First-principles data

ωB97X-D3(BJ) run on gaseous Rh(acac)⁻, doublet, anion of: (acetylacetonato)rhodium (remark: a ground state's spin is unsure) finished: Rh(center)–O(ligand) distance = 2.170 Å, θ(O–Rh–O) = 92 deg
rev-vdW-DF2 run on an adlayer of atomic I on Si-terminated Mo5Si3(110), 1.01 nm² cell finished: work function at an adsorbate density of 1.0 nm⁻² = 4.85 eV, mean net charge per adsorbate from Bader analysis, coverage 1.0 per nm² = -0.34 e, work function at an adsorbate density of 2.0 nm⁻² = 4.79 eV, mean net charge per adsorbate from Bader analysis, coverage 2.0 per nm² = -0.34 e, work function at an adsorbate density of 3.0 nm⁻² = 4.74 eV, mean net charge per adsorbate from Bader analysis, coverage 3.0 per nm² = -0.34 e
r²SCAN+rVV10 run on α-PbO2-type TiO2 with 4 Ta for Ti and 1 Ti vacancy in 12 formula units, most favorable arrangement found, no external stress (remark: this method missed its lab check; the rutile cell can't hold a distortion that may lower it; these methods wrongly put other TiO2 phases below rutile; the α-PbO2-type cell's phonons weren't tested) finished: energy relative to rutile = -27.6 meV per formula unit
r²SCAN ΔSCF run on W(110)/amorphous Al2O3/W(110) with an excess of 6.2 O atoms nm⁻², added Al atom (bonded to 1 O at 1.95 Å and 8 W at 2.65 to 3.18 Å; in the electrode's outer plane) at Al on W's site (in the electrode's outer plane) in a stack (remark: atoms' shifts narrowly missed their lab check; one small model of the interface; the stack has a lower, rebuilt form; includes a wider rearrangement of the stack; the shift's zero is unsure by a few tenths of an eV; the frozen core made Al's shifts 12% off in test molecules) finished: EB(Al 2p) − ⟨EB⟩(Al 2p in defect-free amorphous Al2O3, 3–5.5 Å from the metal) = -2.63 eV
HSE06 hybrid DFT run on HfZrO4 (No. 7), vacancy–Al defect pair (V_O–Al_Hf), polar orthorhombic phase, Hf and Zr in alternate (001) planes, charge 0, spin 1/2, on the O site with 2 Hf and 2 Zr at a mean 2.19 Å, about C1 symmetry, nucleus: Hf with 7 O at 2.07 to 2.25 Å, 3.77 Å from the atom with the most spin (remark: hardly checked against measurements for such a metal; the isotropic part lacks core polarization) finished: smallest-magnitude principal value of the ¹⁷⁷Hf hyperfine tensor = 12.6 MHz, hafnium-177 hyperfine interaction tensor eigenvalue with the middle absolute value = 12.8 MHz, ¹⁷⁷Hf principal hyperfine coupling constant (largest in magnitude) = 14.3 MHz
r²SCAN+rVV10 run on wurtzite AlN with Li on 4.17% of the cation sites and Ti on 8.33% of the cation sites, stress-free, one quasi-random Al42Ti4Li2N48 cell finished: effective coordination number of Al = 4.0, mean Al bond length = 1.889 Å, effective coordination number of Ti = 4.0, mean Ti bond length = 1.916 Å, effective coordination number of Li = 3.9, mean Li bond length = 2.017 Å
ωB97X-D3(BJ) run on product complex of the gas-phase ligand exchange Ni(tmeda)Cl2 + AlH3 → NiH(tmeda)Cl + AlH2Cl, triplet; tmeda: tetramethylethylenediamine finished: total spin population on the atoms of the first reactant = 1.83
ωB97X-D3(BJ) run on the reactant complex of the gas-phase ligand exchange Mo(CH2CHCH2)Cp(CO)2 + AlCl3 → MoCpCl(CO)2 + Al(CH2CHCH2)Cl2, singlet finished: Al-C internuclear distance for the bond formed in going from reactants to products = 3.82 Å, Al–C Mayer BO (bond made in the reaction) = 0.00
r²SCAN+rVV10 run on otherwise H-passivated Si(001)-2×1 surface with non-rebonded SB steps, reaction AsH2C(CH3)3(g) → AsHC(CH3)3* + H* (dissociative adsorption) at two neighbouring atoms of a step's edge (bare Si and bare Si), 4.73 nm² supercell finished: new As-Si bond length in the product = 2.39 Å, new H-Si bond length in the product = 1.49 Å
ωB97M-V/SMD//B3LYP-D4 run on aqueous cleavage of the Zn-O bond of Zn(OH)(H2O)2-OSn(OH)3 (a cluster model of an oxide of In, Ga, Zn or Sn, such as IGZO or ITO) by oxalic acid, 3 additional explicit waters, etchant concentration 1 mol/L, via initial coordination of the entering group to the metal (remark: this method missed its lab check; the vibrations don't confirm a saddle; the metal has fewer neighbors than in many solids, so may react far more easily than its film; the metal may hold too few waters; ωB97M-V's barriers on metals are below measured ones; forms with a further bridge, which can be much lower, were left out) finished: contribution of the gas-phase electronic energy to Δ‡G at T = 25 °C = 138.5 kJ/mol, solvation contribution to the Gibbs free energy of activation (implicit solvent, 25 °C) = -86.6 kJ/mol, ZPE contribution to ΔG‡ at 25 °C = -2.4 kJ/mol, thermal enthalpy contribution to the Gibbs free energy of activation at 25 °C = -2.2 kJ/mol, activation entropy term −TΔS‡ at 25 °C = 2.6 kJ/mol
r²SCAN on HSE06 geometries run on antiferrodistortive SrTiO3, strontium–oxygen divacancy (V_Sr–V_O), charge +1, spin 1/2, on the O site with 4 Sr and 2 Ti at a mean 2.49 Å, about C1 symmetry, nucleus: Ti with 6 O at 1.80 to 2.30 Å, 2.3 Å from the atom with the most spin (remark: this charge is never the stable one; some of the distortion may be the host's own) finished: CQ(⁴⁷Ti) = 26.1 MHz, spin-up minus spin-down electron count in the atom's Voronoi cell = -0.006 electrons
GGA-PBEsol run on CaSi2 (R-3m), Si vacancy (remark: the same calculation in r2SCAN missed its lab check on diffusion in compounds) finished: effective defect formation energy in the stoichiometric compound at 300 °C = 1.08 eV
rev-vdW-DF2 run on Ta substituting for one Mo atom 0.7 Å beneath the stepped Mo(321) surface (remark: this method missed its lab check on pure metals) finished: Ta_Mo defect formation energy with chemical potentials from solid Ta and solid Mo = -0.47 eV, energy of segregation from the corresponding site 4.0 Å deep to this site (negative if favorable) = 0.03 eV
TASK on r²SCAN geometries run on heavily Al-doped ZnO (P6₃mc) at a doping level of 5.9×10²⁰ cm⁻³ (1.39% of Zn replaced), neutral dopants on a regular lattice, r2SCAN cell of the dopant-free crystal, SOC off (remark: not checked against measurements) finished: Fermi level relative to the conduction band minimum in the rigid-band model of the undoped host with the same number of electrons = 0.789 eV, rigid-band density of states at the Fermi level of the undoped host at the same electron concentration = 1.4e+21 per eV per cm³
ωB97M-V/SMD//B3LYP-D4 run on breaking of the Si-N bond by F⁻(aq) in silicon nitride modeled as the cluster Si(NH2)3-NHSi(OH)3, 1 M etchant, 3 more waters treated explicitly, associative channel (remark: this method missed its lab check; in ωB97M-V/SMD it lies below a neighboring minimum, so is no barrier from that side) finished: G_rel of the 2nd TS (H transfer, 25 °C, reference: reactants at infinite separation) = 39.3 kJ/mol, Gibbs free energy of the fourth transition state (H transfer) relative to the separated reactants at 25 °C = 34.8 kJ/mol
transition-state theory on ωB97M(2)//PBE0-D3(BJ) run on the gas-phase reaction Hf(nBu)(NMe2)3 → HfH(NMe2)3 + C4H8, C4H8: 1-butene (remark: not checked against measurements) finished: common logarithm of the unimolecular rate coefficient in the high-pressure limit (s⁻¹), 200 °C = -2.2, common logarithm of the unimolecular rate coefficient in the high-pressure limit (s⁻¹), 300 °C = 0.5, common logarithm of the unimolecular rate coefficient in the high-pressure limit (s⁻¹), 400 °C = 2.3
r²SCAN+rVV10 run on rearranged OH-terminated amorphous InGaZnO4 after adsorption of 6.9 HCl/nm², 1.16 nm² supercell (remark: a rebuilt layer, which a real surface needn't reach; one patch of a glass that a learned potential made) finished: Bader charge before modification (mean), lifted surface O bonded to 1 added H = -1.24 e, post-modification mean Bader charge, lifted surface O bonded to 1 added H = -1.22 e
r2SCAN meta-GGA run on amorphous In-Ga-Zn oxide (In:Ga:Zn = 4:2:3), O atom (bonded to 2 In and 1 Zn; 2.97 Å from the defect) at interstitial H (charge +1; as a hydroxyl; nearest metals Ga at 2.4 Å, In at 2.7 Å, Ga at 2.8 Å, In at 2.8 Å and In at 2.8 Å) (remark: such values missed their lab check; a learned potential made the glass) finished: ¹⁷O quadrupole coupling C_Q (eQV_zz/h) = 6.05 MHz, asymmetry parameter η of the electric field gradient tensor = 0.03
rev-vdW-DF2//r²SCAN+rVV10 run on adatom-bearing Co(0001), reaction Co* + 2 HCl(g) + NH3(g) → CoCl2(NH3)(g) + H2(g) at the added Co atom (originally bonded to 3 Co), 1.31 nm² supercell (remark: not checked against measurements) finished: overall reaction energy, normalized per atom removed = -0.72 eV
harmonic transition-state theory on optB88-vdW//rev-vdW-DF2 run on CH2CHCH(ads) → CHCHCH(ads) + H(ads) on Si-terminated CoSi2(111) (remark: the same calculation in rev-vdW-DF2 missed its lab check on barriers) finished: log10(kf/s⁻¹) at 200 °C = 8.3, log10(kf/s⁻¹) at 300 °C = 9.2, log10(kf/s⁻¹) at 400 °C = 9.8, common logarithm of the rate constant of the back reaction in s⁻¹ per site, at 300 °C and unit coverages = 8.9
r²SCAN+rVV10 run on amorphous Hf2Si2O5N2, reaction Si-O + H2O → Si-OH + H-O of one molecule with one Si-O bond, at one 1.7 Å bond picked as typical, with the attacked Si bonded to 3 O and 1 N, and the leaving O to 2 Si and 1 Hf at angles of 121° and 127° to the bond, in the product (remark: a learned potential made the glass; other bonds change too) finished: Bader atomic charge Q of the attacked silicon centre = 3.17 e, q_Bader(leaving O) = -1.49 e, QTAIM charge of the molecule's O atom = -1.44 e, Bader charge on the transferred H atom = 0.69 e
HSE06 hybrid DFT run on ZrSiO4 (I41/amd), P on Si's site, in its lowest form at each charge (remark: not checked against measurements) finished: relaxation volume in charge state +1 with the Fermi level at the valence band maximum = -1.6 Å3, relaxation volume in charge state +1 with the Fermi level at the conduction band minimum = 2.8 Å3, change in formation energy per unit tensile biaxial strain in the (001) plane for charge state +1 with the Fermi level at the valence band maximum = -6 meV/%, dE_f/dε (uniaxial stress ∥ [100], tensile ε > 0, q = +1, EF = E_VBM) = -3 meV/%
B3LYP-D4/C-PCM with no outer waters run on [Fe(NH3)4(H2O)2]²⁺ dissolved in water, octahedral environment, total spin 2 (remark: a species may have a lower form) finished: shortest bond length from Fe to ammonia = 2.188 Å, longest bond length from Fe to ammonia = 2.211 Å, d(Fe–OH2) = 2.267 Å
r2SCAN meta-GGA run on H_i near the Si3N4/GaN interfaces (polar faces of GaN), 2.5 Å into the amorphous Si3N4 from interface 2, the N face, (000-1), of GaN against Si3N4, bonded to 1 N at charge +1, bonded to 1 Si at charge -1, Fermi level at the VBM of GaN, against H2 molecules (remark: one site in one model; not checked against measurements) finished: formation energy (q = +1) = -2.89 eV